Computed values

| Compound | Space group | System | Functional | Energy relative to the unstrained structure [meV atom⁻¹] | Uniaxial stress (tension positive) [GPa] |
|---|---|---|---|---|---|
| SrTaNb2O6 | Amm2 | -1.6% uniaxial strain along [001] | SevenNet-l3i5 (machine-learned potential) | 2.157 | -3.279 |